{"compound": "CsHgOF", "space_group": "C2/m", "method": "DFT-HSE06", "magnetic moment [Bohr magnetons per atom]": 0.00}
{"compound": "chromium trifluoride", "space_group": "#167", "method": "DFT-HSE06", "magnetic moment [Bohr magnetons per atom]": 0.00}
{"compound": "iron diboride", "space_group": "#62", "method": "DFT-r2SCAN", "magnetic moment [Bohr magnetons per atom]": 0.00}
{"compound": "Ba2Lu2O4Te", "space_group": "#14", "method": "DFT-PBE", "magnetic moment [Bohr magnetons per atom]": 0.00}
{"compound": "LaFeReO6", "space_group": "#15", "method": "DFT-r2SCAN", "magnetic moment [Bohr magnetons per atom]": 0.44}
{"compound": "LuTaOTe2", "space_group": "#166", "method": "r²SCAN+rVV10", "magnetic moment [Bohr magnetons per atom]": 0.00}
{"compound": "PrB2C2", "space_group": "#127", "method": "DFT-r2SCAN", "remark": "4f moments left out", "magnetic moment [Bohr magnetons per atom]": 0.00}
{"compound": "TlCrO2", "space_group": "#166", "method": "r²SCAN+U", "magnetic moment [Bohr magnetons per atom]": 0.73}